Ta-Ir-Rh-Al compound TaIrRhAl [I-4m2, tetragonal] / DFT-PBEsol / ΔEf -0.76 eV atom⁻¹